Simulation summary

## TlUO₂(HSeO₃)(SeO₃) (P2₁/c, monoclinic)
r²SCAN results
elastic shear modulus: 12 GPa
Young's modulus: 31 GPa

## CaLaCu₄ (Imm2, orthorhombic)
r²SCAN results
elastic shear modulus: 21 GPa
Young's modulus: 58 GPa